Calculated properties

RuCu3Al3 (R3m, #160) was studied in PET-OMat-S (machine-learned potential), where its lowest zone-center optical phonon frequency (negative if imaginary) equals 51.15 1/cm.